First-principles data

| Compound | Symmetry | Case | Theory | Remark | Formation energy per atom [eV/atom] |
|---|---|---|---|---|---|
| YPt2Cu | I4/mmm | - | HSE06 hybrid DFT | doubtful: it includes the strain energy of another functional's geometry | -0.91 |
| Sr5Ga2 | C2/c | - | SCAN+rVV10 | doubtful: it includes the strain energy of another functional's geometry | -0.25 |
| Y6CoBiSb | P-6 | - | GGA-PBEsol | - | -0.58 |
| BaCu2O2 | I41/amd | - | SevenNet-0 (machine-learned potential) | - | -1.38 |
| HfZrVS6 | Cm | - | rVV10 | - | -1.40 |
| Ta6Mo | R-3 | - | HSE06 hybrid DFT | doubtful: it includes the strain energy of another functional's geometry | -0.05 |
| NaLi2AgI4 | I-42m | - | SG4 | doubtful: it includes the strain energy of another functional's geometry | -1.01 |
| Cr8BC3 | P422 | - | GGA-PBEsol | - | -0.14 |
| V2NiSi2 | C2/m | - | HSE06 hybrid DFT | doubtful: it includes the strain energy of another functional's geometry | -0.54 |
| Cs2AgAuTe2 | P-6m2 | - | revTPSS | doubtful: it includes the strain energy of another functional's geometry | -0.60 |
| La4Ag3Cu | P4/mmm | - | r2SCAN meta-GGA | - | -0.22 |
| ordered MoSe1.5Te0.5 | Pm | ultrathin sheet, 1-layer | rVV10 | - | -0.34 |
| Cu4La3SbO4S2Se2 | I4mm | - | GGA-PBEsol | - | -1.77 |
| Ba4Zn4P2BiSbO2 | P1 | - | GGA-PBEsol | doubtful: it relaxed to a cell whose proportions differ from the given one's by over 8% | -1.13 |
| Zr2Ru2IrRh3 | Fmmm | - | r2SCAN meta-GGA | - | -0.57 |
| Hf2ZrFe6Al3 | Immm | - | GGA-PBEsol | - | -0.38 |
| Hf4SnS3Se7 | P3m1 | - | r²SCAN+D3(BJ) | - | -1.41 |
| Ag2SnTiS4 | Pmn21 | - | r2SCAN meta-GGA | - | -0.70 |
| Y3Pd2Sn3 | P-62m | - | MACE-MPA-0 (machine-learned potential) | - | -0.84 |
| CrTiHfN3 | P3m1 | - | OFR2 | not the ground state; doubtful: it includes the strain energy of another functional's geometry | -1.54 |
| Hg2Zn4SSe5 | Cm | - | DFT-LDA | doubtful: it includes the strain energy of another functional's geometry | -0.45 |
| Fe2PdMnCo5 | Cm | - | PET-OMat-S (machine-learned potential) | - | 0.06 |
| Sr2PdSn3 | Fmmm | - | GGA-PBEsol | - | -0.67 |
| BaZn2Al5 | Immm | - | PET-MAD-S 1.6 (machine-learned potential) | - | -0.19 |